Computed values

With r2SCAN meta-GGA, we obtain for the HfCu4Cd (311) surface (F-43m) a surface energy σ of 1.86 J m-2.

With r2SCAN meta-GGA, we obtain for the Os2TaAl (110) surface (Fm-3m) a work function φ of 4.79 eV.